Ti(NMe2)4 adsorbed on bare Ru(0001), coverage 0.99 per nm², intact by r2SCAN+rVV10 => distortion energy of the surface on adsorption 0.49 eV, adsorbate deformation energy 1.72 eV, interaction energy between the distorted adsorbate and distorted surface -5.90 eV, E_ads,nl (nonlocal dispersion part of the adsorption energy) -1.49 eV
beta-silicon nitride, C in an interstitial position, net spin 1 μB at charge -1 and 0 μB at charge -2, in a metastable form at charge -2 by HISS (remark: one vibration describes it poorly; such values missed their lab check) => electron–phonon coupling strength (Huang–Rhys factor) in charge state -1, from the geometry of charge state -2 40, effective phonon energy ħΩ in charge state -1, along the -1/-2 configuration coordinate 42 meV, electron–phonon coupling strength (Huang–Rhys factor) in charge state -2, from the geometry of charge state -1 31, effective phonon energy ħΩ in charge state -2, along the -1/-2 configuration coordinate 30 meV, PL band width W(0 K) for electron capture by the -1 state 0.44 eV, luminescence band width at 0 K for capture of a hole by the defect with charge -2 0.56 eV
clean W(110), C atom (in C3H7Si; bonded to 2 H and 2 C) of reacted Si(nPr)Cl3 (split into C3H7Si (on W) and 3 × Cl (on W)), coverage 0.88 per nm² by RPBE ΔSCF on r2SCAN+rVV10 geometries (remark: its lab check passed, but had no case like this; other products may be lower; a charge-transfer final state, so the main line may lie higher) => C 1s core-level binding energy (CLBE, Fermi-level reference, aligned to one measured peak) 284.88 eV
reaction SiH3I* → SiH3* + I* on Si-terminated ZrSi2(021) (axes c < a < b) by RPBE//rev-vdW-DF2 (remark: not checked against measurements) => reaction energy with each species adsorbed separately -1.51 eV
coherently strained 2 ML Mo overlayer on Ta(110) by DFT-PBEsol (remark: the added element's arrangement is assumed) => work function φ 4.49 eV
gadolinium-doped Hf₀.₅Zr₀.₅O₂, antipolar orthorhombic phase (Pbca), 6.25% of cation sites doped, 1.56% of oxygen sites vacant as compensation, clamped to the polar phase's (111) plane at -3% biaxial strain, in its own lowest orientation, one quasi-random Hf15Zr15Gd2O63 cell by r2SCAN+rVV10 => effective coordination number (ECN) of Gd 6.4, average bond distance of Gd to its bonded neighbors 2.261 angstrom, effective coordination number (ECN) of Hf 6.7, average bond distance of Hf to its bonded neighbors 2.111 angstrom, effective coordination number (ECN) of Zr 6.7, average bond distance of Zr to its bonded neighbors 2.123 angstrom
pristine NiAl (110) facet, O atom (bonded to C and Si, and to Al of the surface; O-C 1.45 Å, O-Si 1.74 Å, O-surface Al 2.07 Å) of intact adsorbed Si(OEt)4, coverage 1.08 per nm² by r2SCAN ΔSCF on r2SCAN+rVV10 geometries (remark: its lab check passed, but had no case like this; partly dissociated, with a bond stretched by over 18%) => O 1s core-level binding energy (CLBE, Fermi-level reference, aligned to one measured peak) 532.53 eV
zinc-blende ZnS(110), with one H2S for each top Zn, a third of them split into SH and H, reaction S-H* + SiMe3(NMe2) → S-SiMe3* + HNMe2 (first ligand exchange), 1.22 nm² cell by r2SCAN+rVV10 (remark: the reference surface relaxed to a lower form; the saddle covers only a later part of the step) => ZPE correction to the activation barrier, measured from the start of the path -0.01 eV, ZPE correction to the transition state energy, referenced to the separated reactants 0.09 eV
a-SiO₂ slab with 4.1 surface OH per nm², reaction C5H15N2Si* + H* → CH4 + C4H12N2Si* at a full inhibitor layer of tris(dimethylamino)(methyl)silane (bound by SiMe(NMe2)3 + H* → SiC5H15N2* + C2H7N; 1.4 per nm²), 1.45 nm² cell by ωB97M-V//r2SCAN+rVV10 (remark: r2SCAN+rVV10 missed its lab check on layers' densities and losses; one patch of a glass that a learned potential made; the slab has a lower form) => ΔE_rxn to the adsorbed products -0.29 eV, ΔE_rxn (separated products) -0.12 eV, product desorption energy 0.18 eV
iridium, In-vacancy complex, in the lowest form on its migration path by RPBE (remark: the same calculation in PBEsol missed its lab check) => lowest eigenvalue of the elastic dipole tensor (positive for lattice expansion) -3.4 eV, median of the three elastic dipole tensor eigenvalues (positive when the crystal tends to expand) 0.6 eV, largest principal value of the elastic dipole tensor (positive for lattice expansion) 2.4 eV
N in place of one Ti atom 0.4 Å below the Si/Ti-terminated TiSi(210) surface, axes b < c < a, N relaxes off the site by r2SCAN+rVV10 on rescaled rev-vdW-DF2 geometries (remark: the same calculation in rev-vdW-DF2 missed its lab check on pure metals) => ΔE for host + NH₃(g) → host with N in place of one Ti + 3/2 H₂(g) + Ti(s) 3.05 eV, ΔE_seg (this site minus the equivalent site at 5.1 Å depth) -1.14 eV
SiH₂F adsorbed on the (110) facet of Mo₅Si₃ with Si as the terminating layer by RPBE//rev-vdW-DF2 (remark: the same calculation in rev-vdW-DF2 missed its lab check) => E_form (ref. HF(g), SiH₄(g), H₂(g)) -1.87 eV
germanium, Mn in an interstitial position, net spin 5 μB at charge +2 and 4 μB at charge +1 by HSE06 + one-dimensional multiphonon theory (remark: from an extrapolated curve; other routes probably dominate; such values missed their lab check badly, and real capture can be far faster) => direct non-radiative multiphonon capture cross-section for electrons at room temperature, defect initially in charge state +2 1.7e-17 cm², direct non-radiative multiphonon capture cross-section for electrons at 150 K, defect initially in charge state +2 7e-19 cm², direct non-radiative multiphonon capture cross-section for electrons at 450 K, defect initially in charge state +2 7.7e-17 cm², electron trapping coefficient at room temperature via direct multiphonon emission, trap charge state +2 prior to capture 4.3e-10 cm³/s, activation energy of the electron capture cross-section near 300 K, charge state +2 0.11 eV
O vacancy with added F near the amorphous SiO₂/amorphous InGaZnO₄ interface, 3.1 Å into the amorphous InGaZnO4 from interface 2 by DFT-HSE06 (remark: one site in one model) => net spin moment of the cell at charge +1 0.00 Bohr magnetons, d(F–Zn), shortest bond of the F atom, q = +1 2.052 angstrom, IAO partial charge on F (charge state +1) -0.61 e
gas-phase reaction Al(iPr-amd)(CH3)2 → Al(CH3CH(CH3)NC(CH2)NCH(CH3)CH3)(CH3) + CH4, iPr-amd: N,N'-diisopropylacetamidinate by ωB97M-V//PBE0-D3(BJ) (remark: not checked against measurements) => ΔrH(298 K) 139.7 kJ/mol
CH₃NC on Ni-terminated delta-Ni₂Si(100) (axes b < a < c) by rev-vdW-DF2 => net QTAIM charge on the adsorbate -0.27 e, change in work function due to adsorption of one adsorbate per 1.05 nm² -0.73 eV, maximum harmonic vibrational wavenumber of the adsorbate 3037 cm^-1